DFT results

SevenNet-l3i5 (machine-learned potential) gives a neutral I interstitial in CsGeO6I (P312) (27-atom cell, from the pure elements) an E_form of 1.07 eV.
PBEsol gives a (010)-oriented surface of CrU2N3 (Immm) (7.4 Å thick) (remark: doubtful) a theoretical VBM–CBM gap of 0.00 eV.
MS-B86bl predicts that substitutional germanium on the silicon site in Co3Sc2Si (P63/mmc) (sublattice concentration 1/6) (remark: doubtful: it includes the strain energy of another functional's geometry) has a substitution energy E_sub of 0.33 eV.
PBEsol gives substitutional zirconium on the yttrium site in NiIrY2 (Fm-3m) (sublattice concentration 1/16) a density of states within about 0.4 eV of the Fermi energy of 0.561 states/eV per atom.
HSE06 predicts that substitutional indium on the antimony site in Pd6Y2Sb3 (P31m) (sublattice concentration 1/9) (remark: doubtful: it includes the strain energy of another functional's geometry) has a substitution energy E_sub of 0.55 eV.
r²SCAN gives Sr2BaSi3O9 (R3m) (remark: doubtful: two programs disagree under PBEsol) a direction-averaged hole mass mh (harmonic mean) of 1.583 m0.
r²SCAN predicts that a (001)-oriented surface of AlIn2 (C2/c) (11.1 Å thick) has a theoretical VBM–CBM gap of 0.00 eV.
HSE06 predicts that NbV2Ru6Zn3 (Immm) has a volume of 13.5 A^3/atom.
r²SCAN gives substitutional palladium on the platinum site in Pt2Co (I4/mmm) (sublattice concentration 1/18) a lattice constant a of 2.714 Å, a lattice parameter c of 11.41 Å, an average nearest-neighbor distance at the 12-coordinate dopant site of 2.734 Å and a volumetric strain based on volume per atom of -0.115 %.
MACE-MPA-0 (machine-learned potential) gives Co4La2SiGeN2 (Amm2) a shear modulus (VRH average) of 60.88 GPa, an E_VRH of 157.1 GPa, a highest Gamma-point phonon wavenumber of the calculated cell of 582.3 1/cm, an E_mix (ref. LaCo2GeN and LaCo2SiN, both Cmcm) of 0.779 meV/atom, a Hill-averaged Poisson ratio of 0.290 and an isotropic aggregate VP of 5.188 km/s.
optB88-vdW predicts that a neutral Ni-on-As antisite (5-fold site) in Y2Ni4CuAs3 (P-4m2) (30-atom cell, from the pure elements) (remark: doubtful: it includes the strain energy of another functional's geometry) has an E_form of 2.18 eV.
mBEEF predicts that InAl3P3As (Pm) has an electron effective mass of 0.43 m0.
HISS gives MoGeSi (P4/nmm) a theoretical VBM–CBM gap of 0.00 eV.
LDA gives W3RhB3 (Cmcm) a density of states within about 0.4 eV of the Fermi energy of 0.412 states/eV per atom.
r2SCAN+D3(BJ) predicts that Ga4SeS3 (Cm) has an average distance between Se and its 3 nearest neighbours of 2.429 Å and an average distance between S and its 3 nearest neighbours of 2.335 Å.
HSE06 gives the (11-20) surface of SrAuAs (P-6m2) (8.8 Å film) a theoretical VBM–CBM gap of 0.38 eV.
HSE06 gives R-phase bismuth ferrite a theoretical widest DOS gap near the Fermi level EF of 3.505 eV, a theoretical energy separation between the highest filled and lowest empty states of 3.505 eV and a largest local spin magnetic moment μ_spin of 4.065 μ_B. Experiment gives it an ordered moment of 3.75 μB (R3c, for Fe).
v2-sregTM gives Cs3H2Br (P-3m1) a theoretical widest DOS gap near the Fermi level EF of 2.621 eV and a theoretical energy separation between the highest filled and lowest empty states of 2.621 eV.
rev-vdW-DF2 gives Se substituting for O (site 3 of 3) in WAlO4 (C2/m) (1 in 24) (remark: doubtful: it includes the strain energy of another functional's geometry) a substitution energy E_sub of 7.57 eV.
PBEsol predicts that SnPt7Sb2 (I4/mmm) has a volume of 17.9 A^3/atom.
SevenNet-l3i5 (machine-learned potential) gives the (110) surface of WPd2Ag (P4/mmm) (5.9 Å film) an E_surf of 1.20 J/m^2.
SCAN+rVV10 predicts that a neutral vacant rhodium site in GaRhV6 (Pm-3) (32-site supercell) has a density of states within about 0.4 eV of the Fermi energy of 1.085 states/eV per atom.
PBEsol gives BiGa3 (P63/mmc) a volume of 21.8 A^3/atom.
vdW-DF2 gives NiTa (P4/nmm) a volume of 15.5 A^3/atom.